{"formula": "SnPbSi6", "sg": "R3m", "xc": "PW91", "remark": "doubtful", "single-crystal elastic constant C44 [GPa]": 33.93, "VRH Poisson's ratio": 0.247, "longitudinal wave velocity of the polycrystalline aggregate [km/s]": 5.289, "isotropic aggregate V_S [km/s]": 3.065, "elastic-constant Debye temperature T_D [K]": 348.9}
{"formula": "ZrSSe", "sg": "P-3m1", "xc": "PBE+D3(BJ)", "single-crystal elastic constant C44 [GPa]": 13.57}
{"formula": "W3CP2", "sg": "R32", "case": "at the lattice parameters of Ta3CP2", "xc": "PET-OMat-S (machine-learned potential)", "single-crystal elastic constant C44 [GPa]": 120.6}
{"formula": "Th2BiO2I", "sg": "P4mm", "xc": "MACE-MPA-0 (machine-learned potential)", "single-crystal elastic constant C44 [GPa]": 48.67, "VRH Poisson's ratio": 0.224, "longitudinal wave velocity of the polycrystalline aggregate [km/s]": 3.158, "isotropic aggregate V_S [km/s]": 1.884, "elastic-constant Debye temperature T_D [K]": 219.9}
{"formula": "SnSi5", "sg": "I-4m2", "xc": "GFN1-xTB (tight binding)", "single-crystal elastic constant C44 [GPa]": 42.13}
{"formula": "WMo2N3", "sg": "P-3m1", "xc": "PET-OMAD-S (machine-learned potential)", "single-crystal elastic constant C44 [GPa]": 291.9}
{"formula": "ZrPtS4", "sg": "P-3m1", "xc": "MACE-MPA-0+D3(BJ) (machine-learned potential)", "single-crystal elastic constant C44 [GPa]": 9.54, "VRH Poisson's ratio": 0.259}
{"formula": "Ca3Li3SbPAs", "sg": "P-6", "xc": "MACE-MPA-0 (machine-learned potential)", "single-crystal elastic constant C44 [GPa]": 38.44}
{"formula": "CoPtPdNi", "sg": "P4mm", "xc": "EAM (force field)", "single-crystal elastic constant C44 [GPa]": 90.33, "VRH Poisson's ratio": 0.360, "longitudinal wave velocity of the polycrystalline aggregate [km/s]": 4.523, "isotropic aggregate V_S [km/s]": 2.114, "elastic-constant Debye temperature T_D [K]": 302.1}
{"formula": "SnGe2C", "sg": "P-6m2", "xc": "PET-OMAD-S (machine-learned potential)", "single-crystal elastic constant C44 [GPa]": 46.20}
{"formula": "PbZnSeTe", "sg": "R3m", "xc": "SevenNet-0 (machine-learned potential)", "remark": "doubtful: the cell is unstable against strain in DFT", "single-crystal elastic constant C44 [GPa]": 3.50, "VRH Poisson's ratio": 0.408, "longitudinal wave velocity of the polycrystalline aggregate [km/s]": 2.647, "isotropic aggregate V_S [km/s]": 1.044, "elastic-constant Debye temperature T_D [K]": 108.6}
{"formula": "Fe6PtPd", "sg": "P4/mmm", "xc": "EAM (force field)", "single-crystal elastic constant C44 [GPa]": 82.72, "VRH Poisson's ratio": 0.368, "longitudinal wave velocity of the polycrystalline aggregate [km/s]": 4.371, "isotropic aggregate V_S [km/s]": 1.996, "elastic-constant Debye temperature T_D [K]": 290.1}
{"formula": "Na6PBi", "sg": "P-6m2", "xc": "DFT (PBE)", "remark": "doubtful", "single-crystal elastic constant C44 [GPa]": 7.37, "VRH Poisson's ratio": 0.305, "longitudinal wave velocity of the polycrystalline aggregate [km/s]": 3.393, "isotropic aggregate V_S [km/s]": 1.796, "elastic-constant Debye temperature T_D [K]": 197.8}
{"formula": "Sr2ZrNbO6", "sg": "P4/mmm", "xc": "SevenNet-l3i5 (machine-learned potential)", "single-crystal elastic constant C44 [GPa]": 47.43}
{"formula": "FePtNi3", "sg": "I4mm", "xc": "PET-OMat-S (machine-learned potential)", "single-crystal elastic constant C44 [GPa]": 108.9}
{"formula": "ReNiP", "sg": "P-62m", "xc": "PET-OMat-S (machine-learned potential)", "single-crystal elastic constant C44 [GPa]": 81.32, "VRH Poisson's ratio": 0.326, "longitudinal wave velocity of the polycrystalline aggregate [km/s]": 5.555, "isotropic aggregate V_S [km/s]": 2.824, "elastic-constant Debye temperature T_D [K]": 410.9}